| Compound | Symmetry | System | Method | Result |
|---|---|---|---|---|
| Sc2Ti2O7 | C2/m, no. 12 | under uniaxial strain of +1.5% in the [100] direction | DFT-PBEsol | longest Sc–neighbour distance in the first coordination sphere 2.175 angstrom; mean lateral strain ε_lat -0.624 % |
| NaMnVF6 | P42nm | +1% biaxial strain in the (001) plane | DFT (r2SCAN) | largest atomic spin magnetic moment 4.605 Bohr magnetons; strain energy per atom 0.671 meV/atom; half-trace of the in-plane stress tensor (compression negative) 1.201 GPa |